| compound | system | functional | Wiberg bond order (WBO) of the silicon–silicon bond to the leaving group | net atomic charge of the silicon centre from intrinsic atomic orbitals [e] | net atomic charge of the leaving Si from IAO population analysis [e] | Wiberg bond order (WBO) of the forming silicon–oxygen bond |
|---|---|---|---|---|---|---|
| first transition state in the aqueous oxidation of the Si-Si bond of SiH2(OH)-SiH(SiH3)2 (a cluster model of silicon) by HO2⁻ | 3 further explicit waters, etchant at 1 mol/L, multistep oxidation; at this point: Si-O forms | ωB97M-V/SMD//B3LYP-D4 | 0.92 | 0.91 | -0.04 | 0.18 |